DFT results

According to MACE-MPA-0 (machine-learned potential), Al7InP8 (space group P-3m1) has a cell volume per atom of 17 Å3/atom.